Calculated properties

formula	space group	system	functional	result
Li3AgCl3Br(100)	I4mm, tetragonal	t_film = 7.8 Å	HSE06@PBE	calculated minimum vertical band gap 4.921 eV
beta-Ag2Te	P21/c	(010) surface, 6.6 Å film	LDA	conduction band minimum below the vacuum level 4.53 eV